According to r2SCAN meta-GGA, TlBaBi2Nb3O12 (space group R32, no. 155) has a share of the equilibrium shape on its main form of face of 65 % and an elongation of the equilibrium shape of 1.
According to r2SCAN meta-GGA, Mn5Fe5Si6 (space group Amm2) (remark: 27% if the elements aren't told apart) has a share of the equilibrium shape on its main form of face of 18 %.
At the r2SCAN meta-GGA level, KSc29Zr6As28Te14 (space group P-3, no. 147) shows a share of the equilibrium shape on its main form of face of 85 %, a flatness of the equilibrium shape of 11.25 and an elongation of the equilibrium shape of 1.
According to r2SCAN meta-GGA, Rb2Lu2Ti3O10 (space group Pc, no. 7) has a share of the equilibrium shape on its main form of face of 77 %.
According to r2SCAN meta-GGA, Hf4Sn2N3 (space group Cmcm, no. 63) has a share of the equilibrium shape on its main form of face of 70 % and a mean surface energy of the equilibrium shape of 0.64 J/m².
At the r2SCAN meta-GGA level, Ba5Sc2NbO9Br2 (space group P4mm, no. 99) shows a share of the equilibrium shape on its main form of face of 86 %, a flatness of the equilibrium shape of 10.70 and an elongation of the equilibrium shape of 1.
At the r2SCAN+rVV10 level, Cs2Ba14Ti2O17 (space group P4/nmm) shows a share of the equilibrium shape on its main form of face of 71 %, a flatness of the equilibrium shape of 4.73, an elongation of the equilibrium shape of 1 and a sphericity of the equilibrium shape of 0.61.
At the r2SCAN+rVV10 level, CsBaAu2Sb2 (space group P-3m1, no. 164) (remark: 35% if the elements aren't told apart) shows a share of the equilibrium shape on its main form of face of 22 %.
According to r2SCAN meta-GGA, KZr10O2N9 (space group R-3m, no. 166) has a share of the equilibrium shape on its main form of face of 60 %, an elongation of the equilibrium shape of 1, a sphericity of the equilibrium shape of 0.65 and a formation energy of a 5 nm particle of -1.969 eV per atom.
According to r2SCAN+rVV10, Cs2RbBi2Ta3O12 (space group Cm, no. 8) has a share of the equilibrium shape on its main form of face of 62 %.
At the r2SCAN meta-GGA level, Hg13Se2 (space group C2/m, no. 12) shows a share of the equilibrium shape on its main form of face of 91 %.
At the r2SCAN+rVV10 level, Cs4K3Mg6F19 (space group I4/mmm) shows a share of the equilibrium shape on its main form of face of 63 % and an elongation of the equilibrium shape of 1.
According to r2SCAN meta-GGA, TlTaNb12O33 (space group Pmmm, no. 47) has a share of the equilibrium shape on its main form of face of 81 % and a flatness of the equilibrium shape of 8.04.
According to r2SCAN meta-GGA, MgTi3N4 (space group Cmmm, no. 65) (remark: 100% if the elements aren't told apart) has a share of the equilibrium shape on its main form of face of 66 %.
At the r2SCAN meta-GGA level, Tl2Sr2TiNb2O10 (space group Ccc2, no. 37) shows a share of the equilibrium shape on its main form of face of 83 %.
According to r2SCAN meta-GGA, Sc3ZrN4 (space group Cmmm, no. 65) (remark: 100% if the elements aren't told apart) has a share of the equilibrium shape on its main form of face of 67 %.